Calculated properties

r2SCAN+U gives Cu2GeO4 (space group I4_1/a) a mass per unit volume of 5.35 g/cm^3 and an energy relative to competing phases of 125 meV per atom. DFT (r2SCAN) gives BaGa2TiO6 (space group R3) a mass per unit volume of 5.05 g/cm^3, an energy relative to competing phases of 66 meV per atom and a cohesive energy of 5.63 eV per atom. DFT (r2SCAN) gives MoAlCN (space group P63mc) a mass per unit volume of 6.62 g/cm^3 and a cohesive energy of 5.98 eV per atom. r2SCAN+rVV10 gives MgSnO (space group I4/mmm) a mass per unit volume of 5.34 g/cm^3, an energy relative to competing phases of 270 meV per atom, a cohesive energy of 4.46 eV per atom and a N(EF) of 0.21 per eV per atom. r2SCAN+U gives NiF3 (space group C2/c) a mass per unit volume of 4.50 g/cm^3, an energy relative to competing phases of 18 meV per atom and a N(EF) of 0.03 per eV per atom. DFT (r2SCAN) gives Ca2SbF2 (space group I4/mmm) (no spin) a mass per unit volume of 4.07 g/cm^3, a cohesive energy of 4.67 eV per atom and a N(EF) of 0.128 per eV per atom. r2SCAN+rVV10 predicts that Ag4NiTe4 (space group P2_1/c) has a mass per unit volume of 7.99 g/cm^3, an energy relative to competing phases of 71 meV per atom, a cohesive energy of 3.13 eV per atom and a N(EF) of 0.16 per eV per atom. DFT (r2SCAN) predicts that OsSb2O6 (space group C2/c) has a mass per unit volume of 7.74 g/cm^3, an energy relative to competing phases of 31 meV per atom and a cohesive energy of 4.68 eV per atom.